Task: estimate the r2SCAN result for monoclinic ZrO₂, space group P21/c, doped with yttrium (6.25% of cation sites) and containing 1.56% compensating oxygen vacancies (clamped to the polar phase's (111) plane at +1% biaxial strain, in its own lowest orientation, one quasi-random Zr30Y2O63 cell) (remark: not checked against measurements).
Answer: direction-averaged clamped-strain static permittivity 21.1, clamped static out-of-plane κ for a long axis about 55° and a 2-fold axis about 55° to the film normal, the normal lying in the obtuse angle 22.2, mean electronic dielectric constant 4.93, smallest principal component of the clamped static dielectric tensor 18.7, middle eigenvalue of the static dielectric tensor at fixed strain 21.8 and largest principal static dielectric constant at fixed strain 22.8

Q: What does transition-state theory on rev-vdW-DF2//r2SCAN+rVV10 give for the reaction OH* + tBuCOOH → O2CtBu* + H2O (tBuCOOH = pivalic acid) on a-SiO₂ with an OH site density of 4.1 sites/nm² (1.45 nm² cell, gas at 10 Pa) (remark: this method missed its lab check on sticking probabilities; one patch of a glass that a learned potential made; the saddle covers only part of the step; the slab has a lower form)?
A: The log10(r_net / s⁻¹) per site at 150 °C, competing reactions neglected is -2.3, the log10(r_net / s⁻¹) per site at 250 °C, competing reactions neglected is -2.2, the log10(r_net / s⁻¹) per site at 350 °C, competing reactions neglected is -2.2 and the log10(r_net / s⁻¹) per site at 450 °C, competing reactions neglected is -2.1.

Q: What does optB88-vdW//rev-vdW-DF2 give for the reaction Si2H6* + I* → SiH3SiH2* + HI* on Si-terminated ZrSi2(021) (axes c < a < b) (remark: the same calculation in rev-vdW-DF2 missed its lab check; a pose with a barely broken bond is lower; the path may rise further; only an estimate, as no saddle converged)?
A: The barrier height from the separately adsorbed reactants is 0.94 eV.

Task: estimate the LC-ωPBE-D3(BJ)/SMD//B3LYP-D4 result for the aqueous cleavage of the Ge-O bond of Ge(OGeH3)(OH)2-OGeH3 (a cluster model of GeO2) by HCl (3 further explicit waters, etchant at 1 mol/L, its parts already together, associative path) (remark: this method missed its lab check).
Answer: Gibbs energy of activation at 25 °C taken as the largest increase from the reactants or any preceding minimum 24.8 kJ mol⁻¹ and common logarithm of the transition-state theory (TST) rate per bond per second with 1 molar pre-associated etchant at 25 °C 8.5

Q: What does RPBE ΔSCF on r2SCAN+rVV10 geometries give for an O atom (in C6H5CoO; bonded to C, and to 2 Mo of the surface) of the adsorbed product of the step CoCp(CO)2 → Co(C5H5)(CO)* + CO* on clean (110) surface of molybdenum (coverage 0.89 per nm²) (remark: its lab check passed, but had no case like this; the product may have lower forms)?
A: The oxygen 1s electron binding energy below the Fermi level after calibration against a single experimental peak is 531.21 eV.

Task: estimate the LAK on r2SCAN geometries result for an O atom (bonded to 2 In, 1 Ga and 1 Zn; 2.94 Å from the defect) at an O vacancy holding one H (charge +1; as H on metal; the missing O was bonded to 1 In, 1 Ga and 2 Zn; nearest metals Ga at 1.8 Å, Zn at 1.9 Å, In at 2.4 Å, Zn at 2.6 Å and Ga at 3.6 Å) in amorphous In-Ga-Zn oxide (In:Ga:Zn = 1:3:2) (remark: such values missed their lab check; a learned potential made the glass; the sign means little, as η is near 1).
Answer: electric quadrupole coupling constant C_Q of the O-17 nucleus -2.82 MHz

Task: estimate the r2SCAN+rVV10//rev-vdW-DF2 result for the elementary step SiH₃F* → SiH₃* + F* on the Ni-terminated (100) surface of δ-Ni₂Si (axes b < a < c) (remark: not checked against measurements).
Answer: energy change of the surface reaction, each species adsorbed on its own 0.18 eV

Q: What does PBEsol give for SrTiO₃ (perovskite, 8 f.u. cell, 3 Zr in place of Ti) (one quasi-random cell, stress-free, space group P1, pseudocubic axes a ≤ b ≤ c) (remark: not checked against measurements; the cell is polar, so this may be a frozen ferroelectric's response; omits the quantum motion that keeps real SrTiO3 non-polar; includes local shifts around the defects)?
A: The ionic dipole moment per unit volume from formal charges is 15.9 μC cm⁻².

Task: estimate the HSE06 + Boltzmann transport with a constant mean free path result for RhBi2 in P-1 (r2SCAN structure, axes a < b < c) (remark: the same calculation in r2SCAN missed its lab check; without dispersion, so weakly bound layers or chains may lie too far apart).
Answer: Hall carrier concentration n_H at 295 K (from the magnitude of the mean R_H) 0.284 ×10²² cm⁻³ and 295 K Hall mobility per nm of MFP 2.54 cm²/Vs

Task: estimate the r2SCAN+rVV10 result for polar orthorhombic (Pca21) ZrO2 with Mg on 3.12% of the cation sites and W on 3.12% of the cation sites (stress-free, one quasi-random Zr30MgWO64 cell, single domain, axis 1 the long one and 3 along the polarization as counted from fluorite).
Answer: e33 (clamped-ion) 0.65 C/m², internal-strain contribution to the piezoelectric constant e33 -2.41 C/m² and frozen-ion elastic constant C33 426 GPa

Q: What does HSE06 give for an O vacancy near the interface of SiO2 on Si(110) (4.7 Å into the amorphous SiO2 from interface 2, at a site bonded to 2 Si) (remark: one site in one model; this method missed its lab check)?
A: The isotropic 29Si hyperfine parameter at the most spin-polarized atom in charge state +1 is -1077.0 MHz.

Q: What does r2SCAN + a wind-force scattering model give for the migration of a lattice Ta atom into a neighboring V_Ta site in Al₃Ta in I4/mmm (3.84 Å jump with fractional vector 0, -1, 0, D022 structure) (remark: this method missed its lab check; the scattering model may not suit this case; may be far off, as the crystal has few carriers; another atom leaves its site on the way; its sign is often wrong in transition metals)?
A: The electromigration wind-force coefficient K, Z*_wind × ρ, with j parallel to the jump vector (negative = force in the direction of electron flow) is -530 micro-ohm cm.

Q: What does DD-PBE0 give for a doubly H-occupied O vacancy in amorphous indium gallium zinc oxide (In:Ga:Zn = 1:1:2) (mean over sites) (remark: a learned potential made the glass; not checked against measurements)?
A: The insertion energy per H into the vacancy from H₂ gas, empty charge state 0, filled charge state 0, E_F = CBM (negative means favourable) is 0.11 eV and the insertion energy per H into the vacancy from H₂ gas, empty charge state +2, filled charge state 0, E_F = CBM (negative means favourable) is -0.61 eV.

Q: What does LAK with a full core hole on r2SCAN geometries give for the O atom (of those within 4 Å) whose 1s level changes most at an O vacancy (charge 0) in amorphous In-Zn oxide (In:Zn = 1:1) (remark: such values missed their lab check; a learned potential made the glass; some sites may ionize in a larger cell; some sites aren't minima in HSE06; some sites include a lasting rearrangement of the glass)?
A: The first-moment (centroid) shift ΔE of the O K-edge absorption versus the same atom in the defect-free host, mean for 15 sites is -0.06 eV, the O K-edge absorption centroid shift relative to the same atom without the defect, minimum over 15 sites is -0.25 eV, the highest value over 15 sites of the oxygen K-edge X-ray absorption centroid shift, referenced to the same atom without the defect is 0.35 eV, the 1σ spread in the O K-edge centroid shift across 15 sites is 0.18 eV, the shift in the centre of gravity of the O K-edge absorption with respect to the same atom in the absence of the defect, mean across the 5 sites with 2 In and 2 Zn bonded neighbours is -0.11 eV and the shift in the centre of gravity of the O K-edge absorption with respect to the same atom in the absence of the defect, mean across the 5 sites with 1 In and 3 Zn bonded neighbours is -0.12 eV.

Q: What does PBEsol give for CaTiO₃ crystallized in a perovskite lattice ((111) film at 0% biaxial strain, space group Pmn21) (remark: not checked against measurements)?
A: The frequency of the lowest optical mode at Γ in the 20-atom cell without LO-TO splitting is 83 cm⁻¹ and the frequency of the highest zone-center optical mode (20 atoms per cell, no LO/TO splitting) is 796 cm⁻¹.

Task: estimate the ωB97M-V//ωB97X-D3(BJ) result for gaseous BrO2 (name: bromine dioxide) (remark: not checked against measurements; spin-contaminated).
Answer: VIE 10.55 eV and adiabatic ionization potential 10.53 eV

Q: What does rev-vdW-DF2 give for CH2C(OH)CHCO adsorbed on Ni(111)?
A: The ΔE_ZPE,ads is -0.02 eV, the net Bader charge of the adsorbate is -0.69 e, the adsorbate-induced work function change, one adsorbate per 0.85 nm² is -0.54 eV and the maximum harmonic vibrational wavenumber of the adsorbate is 3558 cm⁻¹.

Task: estimate the r2SCAN+rVV10 result for single V adatom on a free-standing pristine GaSe monolayer (remark: not checked against measurements; a trap on the path costs more to leave; the highest hop lies on one face, not in the crossing).
Answer: out-of-plane migration barrier through the layer from the landing site 0.04 eV

Q: What does rev-vdW-DF2 give for the splitting of an adsorbed C₂H₂ molecule into 2 CH adspecies on Al/Sc-terminated Al₃Sc(111) (remark: not checked against measurements)?
A: The energy change of the surface reaction, each species adsorbed on its own is 0.45 eV.

Q: What does RPBE//r2SCAN+rVV10 give for the reaction La* + 3 F* + 3 HCl(g) → La vacancy + LaCl3(g) + 3 HF(g) at a top La atom (originally bonded to 9 F) on (0001) surface of LaF₃ (1.33 nm² cell) (remark: r2SCAN+rVV10 missed its lab check on which materials etch)?
A: The energy change of the overall reaction per etched atom is 3.37 eV.

Q: What does ωB97X-D3(BJ) give for the gas-phase reaction MoO2Br2 + cyclo[OSiH2OSiH2OSiH2] → MoO2(OSiH2OSiH2OSiH2Br)Br (second reactant: a molecular model of a siloxane ring of three Si; surface modeled: silica)?
A: The Δ_rS(298 K, 1 bar) is -157.9 J/(mol K) and the change in zero-point energy on reaction is 1.9 kJ mol⁻¹.

Q: What does ωB97M-V//ωB97X-D3(BJ) give for gaseous WBr3 (name: tungsten tribromide)?
A: The ΔE for anion relaxation from the neutral equilibrium structure is -0.54 eV.

Task: estimate the rev-vdW-DF2 result for inward diffusion of O at the Si-terminated tetragonal MoSi2(112) surface (the most weakly bound atom of an adsorbed layer of 4.8 O atoms/nm² (4 per cell), with the others left on the surface, from its most stable site on the surface to that up to 2.15 Å deep) (remark: not checked against measurements; a lower route may have been missed).
Answer: E_a (overall, without ZPE) 2.53 eV, shift in activation energy due to zero-point vibrations -0.02 eV and pre-exp. factor (300 °C) 6.4e+12 s⁻¹

Task: estimate the transition-state theory on optB88-vdW//r2SCAN+rVV10 result for the reaction Ru(tmm)(CO)3 → Ru(CO)3* + tmm* (Ru(tmm)(CO)3 = tricarbonyl(trimethylenemethane)ruthenium) at a full inhibitor layer of butanethiol (bound by BuSH → C4H9S* + H*; 5.1 per nm²), less one molecule per cell, on clean TiSi₂(001) with the C54 structure (1.57 nm² cell, gas at 10 Pa) (remark: not checked against measurements; from a constrained structure, not a true saddle; the slab has a lower form; with estimated vibrations).
Answer: log10[k(250 °C)/s⁻¹] for the adsorbed precursor state reacting -25.3